Simulation summary

| Compound | Space group | System | Method | Remark | Result |
|---|---|---|---|---|---|
| CuB2C8N8 | - | P substituting for N (site 1 of 3) in a sheet, 1 in 8 | HSE06 | - | lattice constant a 7.187 Å; lattice constant b 13.30 Å; height between the outermost atoms 10.27 Å; mean distance from the doped site to its nearest neighbour 1.538 Å; change in area per atom -0.070 % |
| Ag3PS4 | Pmn21 | - | HSE06 | - | formation energy -0.3 eV per atom |
| Ba2InO3Br | P4/nmm | (100) surface, 4.2 Å film | HSE06 | - | ionization potential 6.0 eV |
| Ga2InBAs4 | Cm, no. 8 | - | LDA | doubtful: it includes the strain energy of another functional's geometry | formation energy -0.1 eV per atom |
| GaNiFeMn | F-43m, no. 216 | (110) surface, 4.0 Å thin film | PET-OMat-S (machine-learned potential) | - | surface energy 1.7 J/m² |
| SnTeS4 | Pmn21, no. 31 | In on the Te site, 1 of 4 replaced | HSE06+D3(BJ) | - | calculated gap between filled and empty levels 0.000 eV |
| In4GaAsSb4 | R3m | (11-20) surface, 4.5 Å film | HSEsol | doubtful: this k-mesh is coarse for a metal | electron affinity 3.6 eV |
| CdCl2-type cadmium dibromide | - | sheet, 1L | rev-vdW-DF2 | - | electron affinity 4.2 eV |